[HSE06 + SOC] ZnO/Zn0.625Mg0.375O heterojunction, strained to ZnO (0001): electron barrier from the first layer into the second = 0.509 eV, calculated first layer's gap = 2.47 eV, calculated second layer's gap = 3.34 eV
[HSE06 + SOC] In0.375Ga0.625As0.875Sb0.125/AlSb0.875As0.125 heterojunction, strained to InP (001): electron barrier from the first layer into the second = 0.836 eV, hole barrier from the first layer into the second = -0.161 eV, calculated first layer's gap = 0.502 eV, calculated second layer's gap = 1.18 eV